Crystal  Symmetry  System  Method  Result
YClBr2  C2/m  +0.75% biaxial strain in the (001) plane  r2SCAN+D3(BJ)  strain energy per atom 0.460 meV atom⁻¹; mean in-plane stress (negative in compression) 0.287 GPa
Cu₅Ag  No. 123  +1.5% uniaxial deformation along [110], cell otherwise fixed  PET-OMAD-S (machine-learned potential)  strain energy per atom 1.692 meV atom⁻¹; longitudinal stress in uniaxial tension (+) or compression (−) 2.889 GPa
AlGa₃N₄  No. 121  -4.5% [001] uniaxial strain  GFN1-xTB (tight binding)  strain energy per atom 7.943 meV atom⁻¹; longitudinal stress in uniaxial tension (+) or compression (−) -4.294 GPa
RhMnTiGe  No. 216  (001) in-plane biaxial strain of +1.6%, no out-of-plane cell relaxation  PBEsol  strain energy per atom 9.764 meV atom⁻¹; mean in-plane stress (negative in compression) 7.804 GPa